First-principles data

Ba3SeTe2 (P-6m2), ordered, space group P-6m2, 19% unlike pairs
functional: GGA-PBE
remark: doubtful: it includes the strain energy of another functional's geometry
energy relative to the P-6m2 ordering with 38% unlike pairs: -12.17 meV/atom

K3Cl2Br (P-6m2), ordered, space group P-6m2, 19% unlike pairs
functional: GGA-PBE
energy relative to the P-6m2 ordering with 38% unlike pairs: -1.459 meV/atom